Relaxed structures from a DFT study of the gas-phase ligand exchange TaH3Br2 + AlH3 → TaH4Br + AlH2Br

They can include metastable forms and fragments. Learned potentials proposed many of the starting structures.

A free molecule (1 Br, 4 H and 1 Ta atoms, singlet), relaxed in ωB97X-D3(BJ):
6
pbc="F F F"
Ta -0.116 0.055 -0.001
Br -2.245 1.213 0.046
H -0.051 -1.486 -0.842
H 0.963 0.427 -1.334
H 1.227 0.84 0.81
H 0.223 -1.05 1.321

The reactants' complex (1 Al, 2 Br, 6 H and 1 Ta atoms, singlet), relaxed in ωB97X-D3(BJ):
10
pbc="F F F"
Ta 0.085 0.339 -1.041
Br -1.91 1.234 -2.077
Br 1.27 -1.109 -2.577
H 1.084 1.741 -1.228
H 0.807 1.006 0.406
H -1.141 0.23 0.355
Al -0.211 -0.615 1.538
H 0.52 0.121 2.727
H 0.604 -1.053 0.081
H -1.108 -1.893 1.817
